Computed values

* KHgF (P4/nmm): r²SCAN+rVV10 shifted to the HSE06 gap α at 589 nm (direct transitions only) 15 per μm
* RuAcRa₂O₆ (#12): r²SCAN + spin-orbit coupling orbital moment of Ru with magnetisation in the [0.72 0 1] direction -0.025 Bohr magnetons, μ_orb of Ru (spins ∥ b) -0.024 Bohr magnetons
* Pt₂Ir (#139), Mössbauer signal from 193Ir nuclei: DFT-r2SCAN ΔE_Q(Ir) 0.06 mm/s, Ir-site V_zz 0.41 ×10²¹ V/m², asymmetry parameter of the electric field gradient at Ir 0.00
* InIr₂Fe₄Si (#115): DFT-r2SCAN Ir-site V_zz 2.95 ×10²¹ V/m², asymmetry parameter of the electric field gradient at Ir 0.69, magnitude of the Ir quadrupole coupling constant 58.1 MHz, highest Ir NQR frequency 31.3 MHz
* CuNi₂Ba₂N₂ (#64): DFT-r2SCAN energy above the hull (EAH) 53 meV per atom
* In₄IrRh₂ (#166), Mössbauer signal from 193Ir nuclei: DFT-r2SCAN ΔE_Q(Ir) -0.19 mm/s, Ir-site V_zz -1.26 ×10²¹ V/m², asymmetry parameter of the electric field gradient at Ir 0.00
* ZnAuLa₂ (#51): DFT-r2SCAN Au-site V_zz -4.60 ×10²¹ V/m², asymmetry parameter of the electric field gradient at Au 0.33, magnitude of the Au quadrupole coupling constant 60.9 MHz, highest Au NQR frequency 31.0 MHz
* Fe₂BiYO₆ (#146): r²SCAN + spin-orbit coupling magnetic anisotropy constant K -0.15 MJ/m³, magnetocrystalline anisotropy (MCA) -0.058 meV per magnetic atom
* Ca₂Na₂F₇ (#115): r²SCAN shifted to the HSE06 gap refractive index at a wavelength of 589 nm 3.02
* ZrCu₂TeSeS (#12): HSE06 + spin-orbit coupling 300 K conductivity-to-relaxation-time ratio (undoped) 3e-06 ×10¹⁸ per Ω m s
* Rb6Au3O (R-3), 197Au Mössbauer spectrum: DFT-r2SCAN ΔE_Q(Au) -0.30 mm/s, Au-site V_zz -2.78 ×10²¹ V/m², asymmetry parameter of the electric field gradient at Au 0.40
* Hg2TcBr8 (C2/m): r²SCAN+rVV10 shifted to the HSE06 gap calculated absorption onset energy minus bandgap 0.06 eV
* PdLaCa₂ (#63): DFT-r2SCAN shortest La–Pd bond length 2.85 Å, shortest Ca–Pd bond length 3.08 Å
* TlAu₂Ba₆I₃ (#12), Mössbauer signal from 197Au nuclei: r²SCAN+rVV10 ΔE_Q(Au) -0.68 mm/s, Au-site V_zz -5.90 ×10²¹ V/m², asymmetry parameter of the electric field gradient at Au 0.72
* BiMg₂N (#166): DFT-r2SCAN T_lum (film thickness 10 nm) 59 %
* SnSe₃ (#11): HSE06 + spin-orbit coupling S (undoped, highest-σ direction, 600 K) -7 μV K⁻¹, S (undoped, highest-σ direction, 900 K) -9 μV K⁻¹
* CoMnB₂ (#31): r²SCAN + spin-orbit coupling magnetic anisotropy constant K 0.17 MJ/m³, magnetocrystalline anisotropy (MCA) 0.017 meV per magnetic atom
* PuAuBaS₃ (#63): r²SCAN shifted to the HSE06 gap refractive index n (λ → ∞) 2.52, electronic dielectric constant 6.34, refractive index at a wavelength of 589 nm 2.82, optical anisotropy Δn in the long-wavelength limit 0.133, birefringence (λ = 589 nm) 0.290, direct absorption edge (α = 1 μm⁻¹) 2.17 eV
* Fe3CoPt6 (P21/m): DFT-r2SCAN asymmetry parameter of the electric field gradient at Co 0.06
* IrK₂O₄ (#12): DFT-r2SCAN calculated band gap with SOC 0.31 eV
* magnesium thiochromite (#164): r²SCAN + spin-orbit coupling magnetic anisotropy constant K 0.021 MJ/m³, magnetocrystalline anisotropy (MCA) 0.0079 meV per magnetic atom
* GeSi₂O₆ (#15), substitutional aluminum on the germanium site (Al_Ge), at the allowed chemical potentials that minimize its formation energy: r²SCAN with HSE06 band edges (remark: further charges may be stable) formation energy for E_F in the middle of the band gap 0.68 eV
* NiS2O6F2 (P-3), at 300 K: r²SCAN+U+rVV10 a-axis lattice thermal conductivity of a single 100 nm grain 3.4 W/(m·K), intragranular κ_lat along the b axis (grain size 100 nm) 3.4 W/(m·K), grain-interior phonon thermal conductivity parallel to c at 100 nm grain size 0.87 W/(m·K)
* LaRuIr2Al4 (R-3m): DFT-r2SCAN Ir-site V_zz -2.46 ×10²¹ V/m², asymmetry parameter of the electric field gradient at Ir 0.00, magnitude of the Ir quadrupole coupling constant 48.5 MHz, highest Ir NQR frequency 24.3 MHz
* Pt₁₂Cr₃V (#123): r²SCAN + spin-orbit coupling V orbital moment for magnetization along the c axis 0.029 Bohr magnetons, m_orb(V) for M ∥ [110] 0.036 Bohr magnetons
* GaAl2N3 (Cc), interstitial N: r²SCAN with HSE06 band edges (remark: further charges may be stable) E(+3/+2) - E_VBM 0.22 eV
* Ni₁₃Cr₃ (#38): DFT-r2SCAN volume per atom 11 A^3/atom
* Al₂FeHf₆ (#189): r²SCAN + spin-orbit coupling magnetic anisotropy constant K 0.92 MJ/m³, magnetocrystalline anisotropy (MCA) 1.0 meV per magnetic atom
* glassy O₆₀La₂₀Al₂₀, interstitial gold (Auᵢ), arithmetic mean over sites: DFT-HSE06 (remark: this method missed its lab check; a learned potential made the glass; only 2 of 6 sites gave a value) vertical trap level above the valence band edge for q = +1 → 0 5.18 eV, vertical charge transition level below the CBM, charge +1 to 0 0.15 eV
* FeV₅ (#65): r²SCAN + spin-orbit coupling magnetic anisotropy constant K 0.089 MJ/m³, magnetocrystalline anisotropy (MCA) 0.021 meV per magnetic atom
* AlIn₃O₆ (#148), substitutional silicon on the aluminum site (Si_Al), Wyck. 3a, frac. coords. 0 0 0, most defect-favoring growth limit: r²SCAN with HSE06 band edges (remark: further charges may be stable) formation energy for E_F in the middle of the band gap -0.72 eV
* PtY₃N (#63): DFT-r2SCAN N-site V_zz 0.94 ×10²¹ V/m², asymmetry parameter of the electric field gradient at N 0.54, magnitude of the N quadrupole coupling constant 0.466 MHz, highest N NQR frequency 0.413 MHz